DFT results

- a shorted capacitor of polar (Pca21) Hf0.5Zr0.5O2 (111) between Pt(111) electrodes, 6 cation planes thick, ordered alloy, fcc Pt strained to fit the film, abrupt single-domain model, polarization counted from cubic fluorite, with 1/2 O added for each outermost cation at its top interface, polarized toward the top interface: r2SCAN+rVV10 (remark: not checked against measurements; an electrode reconstructed; the film became distorted at an interface; an electrode reconstructed in the reference capacitor; includes any change in the interface's reconstruction) energy change from the stoichiometric interface (relative to O2 at 0 K, uncorrected) -1.72 eV per O added
- ferroelectric o-phase (Pca21) ZrO2 (001) layer between two grounded Mo (110) contacts, 8 cation planes thick, bcc Mo strained to fit the film, abrupt single-domain model, polarization counted from cubic fluorite, with 1/2 O added for each outermost cation at its top interface, polarized away from the top interface: LDA on r2SCAN+rVV10 geometries (remark: not checked against measurements; includes any change in the interface's reconstruction) energy change from the stoichiometric interface (relative to O2 at 0 K, uncorrected) -4.38 eV per O added